Simulation summary

According to r2SCAN, the trigonal CaCd₂P₂(101̄1) surface (No. 164) has a surface energy per unit area of 0.54 J/m².

At the r2SCAN+rVV10 level, the (110) surface of YTe2 (P4/nmm) shows a surface energy per unit area of 0.51 J/m².

According to r2SCAN, the monoclinic Rb₂NdAs₅O₁₅(010) surface (No. 9) has a surface energy per unit area of 0.60 J/m².

At the r2SCAN level, the tetragonal ScHf₂Sb(110) surface (No. 82) shows a surface energy per unit area of 1.26 J/m².

At the r2SCAN+rVV10 level, the orthorhombic Cu₂GeTe₂Se(021) surface (No. 36) shows a surface energy per unit area of 0.42 J/m².

According to r2SCAN, the cubic Pd₂NbAl(111) surface (No. 225) has a surface energy per unit area of 1.69 J/m².

At the r2SCAN level, the tetragonal Li₃TiIn₄(102) surface (No. 123) shows a surface energy per unit area of 0.78 J/m².

According to r2SCAN, the monoclinic CdZn₂O₃(221̄) surface (No. 9) (remark: may be polar) has a surface energy per unit area of 1.31 J/m².